First-principles data

An O atom (bonded to 3 In and 1 Ga; 3.70 Å from the defect) at interstitial H (charge -1; as a hydroxyl; nearest metals Ga at 2.5 Å, Ga at 2.7 Å, In at 2.7 Å, Zn at 2.7 Å and Ga at 2.8 Å) in amorphous InGaZnO₄ was studied in r²SCAN (remark: not checked against measurements; a learned potential made the glass; it may ionize in a larger cell; metals trap two of the electrons, and in HSE06 such forms are almost never as stable as charge +1; includes a lasting rearrangement of the glass; without the cell's charged background, about 0.2 eV higher per unit of positive charge; with the core hole its sign may differ), where its initial-state O 1s core-level binding energy shift relative to the O average in the defect-free film equals 0.15 eV and its O 1s binding energy shift without final-state effects, relative to the same atom in the absence of the defect equals -0.04 eV.